At the DFT (r2SCAN) level, orthorhombic W₂VB₄ in Immm, #71 shows a maximum on-site magnetic moment of 0.47 Bohr magnetons, a net magnetization of 0.00 T, a magnitude of the spin polarisation P at the Fermi energy of 0.00 % and an energy by which FM order is favored over the best competing order of -11 meV per magnetic atom.

At the DFT-PBEsol level, monoclinic V₂KO₅ in P2₁/m, #11 shows a maximum on-site magnetic moment of 0.32 Bohr magnetons, a net magnetization of 0.00 T and an energy by which FM order is favored over the best competing order of -6 meV per magnetic atom.

According to r2SCAN+U+rVV10, monoclinic Ti₃Ge₇WTcF₃₂ in Cm, #8 (remark: the magnetic order is undecided) has a maximum on-site magnetic moment of 3.54 Bohr magnetons, a net magnetization of 0.05 T and an energy by which FM order is favored over the best competing order of -2 meV per magnetic atom.

At the r2SCAN+rVV10 level, BaLa7Sb6 in P21 (remark: the magnetic order is undecided) shows a maximum on-site magnetic moment of 0.21 Bohr magnetons, a net magnetization of 0.08 T, a magnitude of the spin polarisation P at the Fermi energy of 4 % and an energy by which FM order is favored over the best competing order of 1 meV per magnetic atom.

According to DFT (r2SCAN), tetragonal BeFe in P4/mmm, #123 has a maximum on-site magnetic moment of 2.38 Bohr magnetons, a magnitude of the spin polarisation P at the Fermi energy of 48 % and an energy by which FM order is favored over the best competing order of 58 meV per magnetic atom.

At the DFT (r2SCAN) level, orthorhombic TaGaGd₂O₇ in Imma, #74 shows a maximum on-site magnetic moment of 6.84 Bohr magnetons, a net magnetization of 0.00 T and an energy by which FM order is favored over the best competing order of -3 meV per magnetic atom.

At the DFT (r2SCAN) level, CuTi5Te10 in Cm (remark: the magnetic order is undecided) shows a maximum on-site magnetic moment of 0.29 Bohr magnetons, a net magnetization of 0.03 T, a magnitude of the spin polarisation P at the Fermi energy of 55 % and an energy by which FM order is favored over the best competing order of -1.3 meV per magnetic atom.

At the DFT (r2SCAN) level, triclinic V₂Ag₅O₈ in P1, #1 shows a maximum on-site magnetic moment of 0.25 Bohr magnetons, a net magnetization of 0.00 T and an energy by which FM order is favored over the best competing order of -8 meV per magnetic atom.

According to r2SCAN+U, triclinic Ti₅Sc₂CuO₁₄ in P-1, #2 (remark: the magnetic order is undecided) has a maximum on-site magnetic moment of 0.62 Bohr magnetons, a net magnetization of 0.05 T and an energy by which FM order is favored over the best competing order of 0.0 meV per magnetic atom.

According to DFT (r2SCAN), orthorhombic Al₂GaFeMn₂ in Pmmm, #47 has a maximum on-site magnetic moment of 3.26 Bohr magnetons, a net magnetization of 0.00 T, a magnitude of the spin polarisation P at the Fermi energy of 0.00 % and an energy by which FM order is favored over the best competing order of -70 meV per magnetic atom.

At the r2SCAN+U level, rhombohedral V₂P₃O₁₂ in R-3, #148 (remark: the magnetic order is undecided) shows a maximum on-site magnetic moment of 0.81 Bohr magnetons, a net magnetization of 0.05 T and an energy by which FM order is favored over the best competing order of 0.0 meV per magnetic atom.

According to hybrid DFT (HSE06), triclinic AlGa₂MnO₆ in P-1, #2 has a maximum on-site magnetic moment of 3.29 Bohr magnetons, a net magnetization of 0.00 T and an energy by which FM order is favored over the best competing order of -14 meV per magnetic atom.